DFT results

compound & space group & case & method & remark & defect level E(-1/-2) − E_v, (001) biaxial strain of -2% [eV] \\
\hline
α-quartz GeO2 & P3121 & N on O's site next to Y on Ge's site, in its lowest form at each charge & hybrid DFT (HSE06) & the pair may not be bound; the supercell may bias an open shell's anisotropy; a charge isn't stable at this strain; not checked against measurements & 3.408 \\